crystal & case & method & remark & binding energy offset of the yttrium 3d5/2 photoemission peak from the substrate's own peak [eV] \\
\hline
pristine bixbyite-type Y2O3(111) & surface Y atom (bonded to 5 O, and to 2 F of the adsorbate; 0.8 Å below the adsorbate-free surface's top heavy atom) beside reacted MoF6 (split into F5Mo (on O and Y) and F (on Y)), θ = 0.52 nm⁻² & PBEsol ΔSCF on r2SCAN+rVV10 geometries & its lab check passed, but had no case like this; other products may be lower; less sure for a transition metal in a compound & 0.40 \\